Computed values

- isolated copper adatom at an A step on Cu(111): transition-state theory on PBEsol with r²SCAN+rVV10's prefactor (remark: the same calculation in r2SCAN+rVV10 missed its lab check on barriers) rate per path of descending the step by a hop (25 °C) 55 s⁻¹, rate per path of descending the step by a hop (100 °C) 7400 s⁻¹, rate per path of descending the step by a hop (250 °C) 2e+06 s⁻¹, rate per path of descending the step by a hop (400 °C) 4.4e+07 s⁻¹